Calculated properties

the gas-phase reaction Zn(OMe)2 + H2S → Zn(OMe)(SH) + MeOH
functional: ωB97M-V//PBE0-D3(BJ)
remark: not checked against measurements
heat of reaction at 298 K (ΔH, negative if exothermic): -64.3 kJ/mol
Gibbs free energy of reaction at 298 K and 1 bar: -69 kJ/mol
Gibbs free energy of reaction at 500 K and 1 bar: -73 kJ/mol
Gibbs free energy of reaction at 700 K and 1 bar: -77 kJ/mol

monoclinic hafnia, Oᵢ, ground-state configuration in each charge state
functional: r2SCAN
remark: the supercell may bias an open shell's anisotropy; not checked against measurements
formation energy shift per percent of tensile biaxial (001) strain, q = +1, at E_F = E_V: -27 meV/%
formation energy strain slope, uniaxial tension ∥ [100], q = +1, E_F − E_VBM = 0: -24 meV/%

gaseous SnCl3(NHtBu), name: (tert-butylamido)trichlorotin
functional: ωB97M-V without VV10//ωB97X-D3(BJ)
net dipole moment: 3.43 D

HfO₂/SiO₂ bilayer on (001)-oriented Si₀.₇₅Ge₀.₂₅ epitaxially strained to the Si lattice, O atom (bonded to 2 Si at 1.63 to 1.67 Å with an angle of 141°; 3.4 Å from the defect's centre; 1.0 Å into the amorphous SiO2 from the Si0.75Ge0.25/SiO2 interface at the channel's upper face) at a Si dangling bond (backed by two Si and one Ge) (charge 0; spin moment 1 μB; 0.5 Å into the Si0.75Ge0.25 from the Si0.75Ge0.25/SiO2 interface at the channel's upper face) in a stack
functional: r²SCAN ΔSCF on HSE06 geometries
remark: atoms' shifts narrowly missed their lab check; one small model of the interface; the alloy is an ordered stand-in; the mean of any spin-split line
O 1s BE shift vs. the mean BE inside defect-free a-SiO₂ on the channel's top surface: -0.73 eV

gaseous WO(OH)(OtBu), name: (tert-butoxo)(hydroxo)oxotungsten
functional: ωB97M-V//ωB97X-D3(BJ)
remark: not checked against measurements
adiabatic ionisation potential (AIP): 7.37 eV

gas-phase fragmentation [La(OH)₃]⁺ → [La(OH)₂]⁺ + OH
functional: ωB97M-V//ωB97X-D3(BJ)
remark: not checked against measurements
dissociation energy at 0 K: 0.95 eV

Ru (P63/mmc), interstitial P, most stable site, P next to 6 Ru
functional: r2SCAN
nearest P–Ru separation: 2.14 Å
distance from P to the nearest ideal Ru lattice site: 1.89 Å

the gas-phase reaction Si2Cl6 → SiCl4 + SiCl2
functional: RPBE//PBE0-D3(BJ)
remark: not checked against measurements
ΔH_rxn at 298 K: 106.7 kJ/mol

one Zr atom on free-standing monolayer h-BN with a four-atom hole (one B and its three neighbours), where it lands
functional: r²SCAN+rVV10
net atomic charge of Zr from Bader analysis: 1.45 e
μ_Zr (Hirshfeld): 0.00 μ_B
total magnetisation: 0 μ_B
closest Zr–B distance: 2.39 Å
closest Zr–N distance: 2.60 Å

the gas-phase reaction CH3C(O)CHO → CH3CO + HCO
functional: a collision-limit estimate on ωB97M(2)//PBE0-D3(BJ) with Lindemann falloff
remark: not checked against measurements
log10(k_max / s⁻¹) at 300 °C in 100 Pa N₂, with k_max an upper bound on the rate constant: -9.2

gaseous GaCl(NH2), name: amidochlorogallium
functional: ωB97M-V//ωB97X-D3(BJ)
remark: not checked against measurements
ionisation energy (vertical): 8.74 eV
adiabatic ionisation potential (AIP): 7.42 eV
EA (vertical): 1.70 eV
EA_adiab: 2.33 eV
vertical photodetachment energy of the anion: 2.89 eV

WO₃ (tungsten(VI) oxide) (#14), Gd_W
functional: r2SCAN
remark: this charge state isn't settled
r_min(Gd–O), charge state q = -1: 2.14 Å
off-center displacement of Gd (charge state -1): 0.21 Å
r_min(Gd–O), charge state q = -3: 2.15 Å
off-center displacement of Gd (charge state -3): 0.08 Å

Rh adatom on Rh-terminated Pnma Rh2Si(100), ideal surface with the energetically preferred termination
functional: RPBE
remark: the same calculation in r2SCAN missed its lab check on pure metals' adatoms
E_m∥, migration barrier in the [010] direction: 0.93 eV
total activation energy of diffusion (E_form + E_mig) in the [010] direction, stoichiometric crystal at 300 °C: 1.35 eV

the reaction CH3CH(CH3)CH3* → CH3CH(CH2)CH3* + H* on Al-terminated θ-CuAl2(001)
functional: RPBE//rev-vdW-DF2
remark: the reactant is unbound in this method, so this means little
forward barrier E_a,fwd, referenced to the adsorbed reactant: 1.63 eV

ZrC (zirconium monocarbide) (#225), hydrogen trapped by the zirconium vacancy, 5 Zr neighboring H, off-lattice displacement of host C, counting the cost of forming the vacancy, H and Zr chemical potentials from gas-phase H₂ and elemental Zr
functional: r²SCAN+rVV10 on rescaled r²SCAN geometries
remark: not checked against measurements
E_sol (no ZPE): 7.14 eV
solution energy with zero-point vibrational energy (ZPVE) evaluated at the r2SCAN level: 7.16 eV

(101)-oriented α-cristobalite SiO₂ with a single-silanol surface concentration of 4.9 × 10¹⁴ cm⁻², W atom (in Cl4W; bonded to 4 Cl, and to O of the surface) of the adsorbed product of the step O-H* + WCl5 → O-WCl4* + HCl, at a coverage of 0.61/nm²
functional: r²SCAN+rVV10
remark: the product may have lower forms
min. W-Cl bond distance: 2.25 Å
longest W–Cl bond length: 2.39 Å
W–O bond length to the surface: 1.80 Å
z coordinate relative to the highest non-hydrogen atom of the slab without adsorbate: 1.4 Å

Ce-substituted ZrO₂ with the tetragonal P42/nmc structure and an Ce cation fraction of 12.5%, zero stress, one Zr₂₈Ce₄O₆₄ special quasirandom structure (SQS)
functional: LDA
remark: the same calculation in r2SCAN+rVV10 missed its lab check
energy relative to the polar orthorhombic Pca2_1 phase: -16.1 meV per formula unit

gas-phase dissociative electron attachment e⁻ + WF5(OiPr) → WF4(OiPr) + F⁻
functional: r²SCAN-D4//ωB97X-D3(BJ)
remark: not checked against measurements
thermochemical reaction threshold ΔE(0 K): 2.04 eV

AlN (wurtzite), Ca content 33.3% and V content 16.7% of cation sites, zero stress, one Al₂₄Ca₁₆V₈N₄₈ special quasirandom structure (SQS)
functional: PBEsol
remark: the same calculation in r2SCAN+rVV10 missed its lab check
high-frequency dielectric constant perpendicular to the c axis: 6.50
optical dielectric constant along the c-axis: 6.64

gas-phase reaction BMe2(iPr) → BHMe2 + propene
functional: transition-state theory on ωB97M-V//PBE0-D3(BJ)
remark: not checked against measurements
log10 k_uni (s⁻¹) in the high-pressure limit at 200 °C: -3.2
log10 k_uni (s⁻¹) in the high-pressure limit at 300 °C: -0.5
log10 k_uni (s⁻¹) in the high-pressure limit at 400 °C: 1.4

Σ67 (972)[-111] symmetrical tilt boundary in face-centered cubic iridium
functional: r2SCAN
remark: not checked against measurements
work of decohesion to relaxed, pristine free surfaces: 4.37 J/m2
bulk work of separation W_sep for the same planes as the GB: 6.30 J/m2

Zn-O bond-breaking reaction between HCl and Zn(OH)(H₂O)₂-OZn(OH)(H₂O)₂ in water (model cluster for oxides of In, Ga, Zn or Sn, including IGZO and ITO), route starting with metal binding of the new group, in 1 M pre-associated etchant with 3 extra explicit solvent waters
functional: B3LYP-D4/C-PCM
remark: this method missed its lab check; the metal has fewer neighbors than in many solids, so may react far more easily than its film; the metal may hold too few waters; ωB97M-V's barriers on metals are below measured ones; forms with a further bridge, which can be much lower, were left out
G(top) − G(bottom) at 25 °C for the two points that set the ωB97M-V barrier: 47.9 kJ/mol

amorphous In-Ga-Zn-O (In:Ga:Zn = 2:2:1), O atom (bonded to 1 In, 1 Ga and 2 Zn at 1.90 to 2.21 Å), quenched structure 6, no defects
functional: r²SCAN with semicore states
remark: such values missed their lab check; a learned potential made the glass
C_Q(¹⁷O): 2.93 MHz

CuAu-type In₀.₅Ga₀.₅As, (V_In + Hᵢ) complex, atomically ordered alloy, global-minimum geometry for each charge state q
functional: HSE06
remark: not checked against measurements
relaxation volume (charge state -1, electron reservoir at the VBM): -18.3 Å³
relaxation volume (charge state -1, electron reservoir at the CBM): -34.9 Å³
formation energy shift per percent of tensile biaxial (001) strain, q = -1, at E_F = E_V: 184 meV/%
minimum strain derivative of the defect formation energy over orientations, uniaxial tension along [100] of the tetragonal cell, charge state -1, Fermi level at the VBM: 58 meV/%
formation energy change per unit tensile strain under uniaxial stress along [100] (tetragonal axes), highest value over orientations, q = -1, E_F at the valence band maximum: 122 meV/%

gas-phase dissociative ionization e⁻ + Re(NMe2) → Re⁺ + NMe2 + 2 e⁻
functional: CCSD(T)//ωB97X-D3(BJ)
remark: not checked against measurements
thermochemical reaction threshold ΔE(0 K): 9.83 eV

fcc barium metal, at the r2SCAN equilibrium geometry
functional: LAK + Boltzmann transport with a constant relaxation time
remark: the same calculation in r2SCAN missed its lab check on Hall coefficients for a constant mean free path; the lattice has imaginary phonons at 295 K in one or more functionals
ordinary Hall coefficient R_0 in the weak-field limit at 295 K (negative for electron-like carriers): 124 ×10⁻¹⁰ m³/C

an isolated pair of neutral Ir and Tl atoms, lowest electronic state found, spin-unrestricted
functional: scalar-relativistic r²SCAN
total spin squared ⟨S²⟩ at an interatomic distance of 1 Å: 0.00
total spin squared ⟨S²⟩ at an interatomic distance of 1.1 Å: 0.00
total spin squared ⟨S²⟩ at an interatomic distance of 1.2 Å: 0.19
total spin squared ⟨S²⟩ at an interatomic distance of 1.3 Å: 0.00
total spin squared ⟨S²⟩ at an interatomic distance of 1.4 Å: 0.00
total spin squared ⟨S²⟩ at an interatomic distance of 1.5 Å: 0.00

isolated neutral B–Ba diatomic system, lowest potential curve found, separated-atom asymptote set to zero
functional: scalar-relativistic MP2
remark: not checked against measurements
energy relative to the separated atoms at R = 1 Å: 64.36 eV
energy relative to the separated atoms at R = 1.1 Å: 42.64 eV
energy relative to the separated atoms at R = 1.2 Å: 27.99 eV
energy relative to the separated atoms at R = 1.3 Å: 18.35 eV
energy relative to the separated atoms at R = 1.4 Å: 12.09 eV
energy relative to the separated atoms at R = 1.5 Å: 7.976 eV

GaN (wurtzite), Mg content 16.7% and Si content 16.7% of cation sites, (0001) film, equibiaxial strain 0%, one SQS realization, cell contents Ga₃₂Mg₈Si₈N₄₈
functional: r2SCAN
remark: not checked against measurements
static dielectric constant perpendicular to c at fixed strain: 9.54
ε_∥(0) for E ∥ c at fixed strain: 10.56

interstitial F at the Σ9(221)[1-10] STGB in CsCl-type NiAl, with 1.35 solute atoms per square nanometre
functional: r2SCAN
remark: not checked against measurements; a lower structure may exist
segregation energy from the same sort of site in bulk NiAl (negative if bound) at the most stable site: -2.27 eV

B₄C (boron carbide) (#8), Naᵢ
functional: r2SCAN
remark: this charge state isn't settled
r_min(Na–B), charge state q = -1: 2.00 Å

Al₂O₃ on the As-terminated (001) face of In₀.₅Ga₀.₅As, As atom (bonded to 2 Ga at 2.40 to 2.50 Å and 2 In at 2.64 to 2.72 Å; 3.2 Å from the defect's centre; 4.0 Å into the In0.5Ga0.5As from the interface) at O on As's site with added H (charge +2; 3.0 Å into the In0.5Ga0.5As from the interface) in a stack
functional: PBEsol ΔSCF on HSE06 geometries
remark: atoms' shifts narrowly missed their lab check; one small model of the interface; the alloy is an ordered stand-in
ΔE_B(As 3d) with respect to the mean E_B inside the In₀.₅Ga₀.₅As without the defect: 0.43 eV
initial-state contribution to the As 3d core-level shift relative to the mean line position inside defect-free In₀.₅Ga₀.₅As: 0.44 eV
As 3d CLS, final-state term (zero at the mean line inside defect-free In₀.₅Ga₀.₅As): -0.01 eV